Computed values

Crystal, Space group, Case, Functional, Remark, Result
amorphous TiO2 with 4.1 OH per 100 Å² of surface, -, "reaction O-H* + Ti(NMe2)4 → O-Ti(NMe2)3* + HNMe2 (Ti(NMe2)4 = tetrakis(dimethylamido)titanium) at a full inhibitor layer of bis(dimethylamino)dimethylsilane (bound by SiMe2(NMe2)2 + H* → SiC4H12N* + C2H7N; 2.0 per nm²), cell footprint 1.46 nm²", r2SCAN+rVV10, one patch of a glass that a learned potential made, reacting H-N distance at the transition state 1.03 angstrom; reacting Ti-O distance at the transition state 2.74 angstrom; reacting O-H distance at the transition state 2.06 angstrom; reacting Ti-N distance at the transition state 2.25 angstrom
Ru, "P63/mmc, #194", pure shear stress on the (10-10) plane in the [-12-10] direction, RPBE, -, true (Cauchy) shear stress when sheared by 1.4% 2.55 GPa; true (Cauchy) shear stress when sheared by 3.5% 6.34 GPa; true (Cauchy) shear stress when sheared by 7% 12.2 GPa; true (Cauchy) shear stress when sheared by 10.5% 17.0 GPa